Computed values

Calculations on BaSrSbVO₆ (Pm) with PBEsol yield a mean bond length at the Ba site for 7-fold coordination of 2.702 Å and a mean bond length at the Sr site for 7-fold coordination of 2.596 Å.